Calculated properties

| Formula | System | Method | Remark | Isotropic hyperfine coupling constant a_iso for ¹¹⁵In [MHz] | Anisotropic ¹¹⁵In hyperfine interaction constant b (A∥ = a + 2b) [MHz] |
|---|---|---|---|---|---|
| c-indium oxide | Zn-vacancy pair (Zn(In)–Vac(In)), charge -1, spin 1/2, on the In site with 6 O at a mean 2.18 Å and the In site with 6 O at a mean 2.19 Å, about C1 symmetry, nucleus: In with 6 O at 2.11 to 2.47 Å, 2.47 Å from the atom with the most spin | DD-PBE0 on HSE06 geometries | the isotropic part lacks core polarization | -33.8 | 0.37 |